## CuCdAlTe3 (Cm)
r2SCAN results
density ρ: 5.45 g cm⁻³
decomposition energy (negative if stable): 17 meV atom⁻¹
energy of cohesion: 3.02 eV atom⁻¹